With rev-vdW-DF2, we obtain for SbMnSe3 in C2/m a D_calc of 5.723 g/cm^3, an average nearest-neighbor distance of 2.528 angstrom, a lattice parameter a of 6.748 angstrom, a lattice constant b of 11.39 angstrom, a unit-cell parameter c of 6.567 angstrom and an angle between the a and c axes of the conventional cell of 108.0 deg.

With GLLB-SC, we obtain for ordered Si0.5Ge0.5 in I-4m2, #119 (biaxially strained by -0.8% in the (001) plane) a hole eff. mass (directional harmonic avg.) of 0.163 mₑ.

Calculations on FeCoP2O8 in P21/m with DFT-r2SCAN yield a largest on-site spin moment of 4.160 μ_B.

With MACE-MPA-0 (machine-learned potential), we obtain for Sc2YLaO6 in P4/mmm, #123 (remark: without LO-TO splitting) a highest phonon wavenumber at q = 0 (without LO–TO splitting) of 803 1/cm.